Computed values

isolated slab with 6 metal-atom layers built from bulk ferroelectric Pca21 HfO2 in the (010) orientation, polar axis: c, surface substitution: O by NH, 2 per face, cell area: 26 Å² by r2SCAN+rVV10 (remark: not checked against measurements) → mean cation–N bond length for 4-coordinate N at the surface 2.13 Å, ⟨q_Bader⟩ of surface N_4c -1.66 e, mean surface M–(μ_2-NH2) distance 2.40 Å, average Bader charge on surface NH2 groups coordinated to 2 metal atoms -0.66 e, mean cation–O bond length for 2-coordinate O at the surface 2.03 Å, ⟨q_Bader⟩ of surface O_2c -1.31 e
a free-standing (100) film of 8 cation layers cut from tetragonal (P42/nmc) ZrO2, indexed on a 3.6 × 3.6 × 5.2 Å cell, with 1 × (O replaced by NH) on each face per 37 Å² cell by r2SCAN+rVV10 (remark: not checked against measurements; it may have no barrier to the lower form; only metastable) → mean bond length of N bound to 4 cations (inside the film) 2.15 Å, mean Bader charge of N bound to 4 cations (inside the film) -1.64 e
unsupported w-GaN(0001) film (P6_3mc, 3 cation layers), adsorption of OH⁻ at the positive polar face and H⁺ at the opposite face, each at an areal density of 3 per 35 Å², 2×2 cell by r2SCAN+rVV10 (remark: not checked against measurements) → ⟨dM–N⟩ for μ_4-N at the positive polar surface 1.95 Å, average q_Bader of N bound to 4 cations (P+ face) -1.60 e, average length of the bond from OH to its 1 coordinating metal ion at the positive polar termination 1.84 Å, mean q_Bader of OH bound to 1 cation (P+ surface) -0.66 e, average cation–OH bond length for 2-fold coordinated OH on the positive polar surface 2.01 Å, avg. Bader partial charge of OH (bound to 2 cations, positive polar surface) -0.63 e
isolated slab with 6 metal-atom layers built from bulk ferroelectric Pca21 Hf0.5Zr0.5O2 in the (100) orientation, polar axis c, Hf and Zr in alternate planes, with 1 × (3 O replaced by 2 N) on each face per 26 Å² cell by r2SCAN+rVV10 (remark: not checked against measurements) → mean bond length of N bound to 4 cations (inside the film) 2.04 Å, mean Bader charge of N bound to 4 cations (inside the film) -1.60 e